DFT results

Compound	Symmetry	Functional	Calculated energy band gap [eV]
MgAgPdZn	F-43m	HSE06	0.00
HfSi5C6	R3	DSH	2.38